DFT results

compound	space group	system	experiment	functional	remark	result
cobalt nickel boride (CoNi3B2)	#42	+2% uniaxial strain along [001], other dimensions held	-	WC	-	calculated bandgap energy 0.00 eV
niobium tungsten molybdenum selenide (NbWMo2Se8)	#25	-	-	PBE+D3(BJ)	-	lattice parameter along the a axis 3.314 Å; length of lattice vector b 12.58 Å; c-axis length 5.744 Å; ρ_calc 7.630 g/cm^3; mean nearest-neighbor separation 2.537 Å; minimum first-shell distance around W 2.533 Å
cesium calcium vanadium oxide (Cs2CaV4O12)	#123	-	-	TPSS	-	average electron effective mass 2.32 m_0
WO3	P-421m	-1.2% biaxial strain in the (001) plane	unstrained WO3 (P21/c): electron mass = 0.9 m_e (298 K, approximate value)	BLYP	doubtful	average electron effective mass 0.29 m_0
Sn2GeSi2	#160	-	-	SevenNet-0 (machine-learned potential)	-	formation energy 0.13 eV/atom
intermetallic FeCo7	#123	-1% uniaxial strain along [100]	-	vdW-DF-C09	-	calculated bandgap energy 0.00 eV
ruthenium tantalum oxide (RuTa3O8)	#148	on the lattice of RuIr3O8	-	AM05	doubtful: the average over energy may be far from the value at the Fermi level itself, and can even change the other way	DOS within ~0.4 eV of EF 0.368 states/eV per atom
manganese aluminum vanadium oxide (Mn3Al2VO8)	#12	-	-	PBE+U	-	magnetic moment per atom 0.29 μB/atom
lead mercury sulfide (Pb2HgS3)	#71	-	-	PET-OMat-S (machine-learned potential)	-	V/N 25.3 A^3/atom
CaH2GeO4	I-42d	at 6 GPa	-	LDA	-	V/N 9.4 A^3/atom
tetragonal PbTiO3	#99	+1% uniaxial strain along [001]	-	PBEsol	-	average transverse strain -0.210 %
ZrSi2CGe2	#156	-	-	PBEsol	-	formation energy 0.12 eV/atom